Simulation summary

formula; symmetry; system; functional; strain energy E_s [meV/atom]; half-trace of the in-plane stress tensor (compression negative) [GPa]
Fe9PtPdNi; #38; -4.5% biaxial strain in (100), no Poisson relaxation; EAM (force field); 47.58; -15.55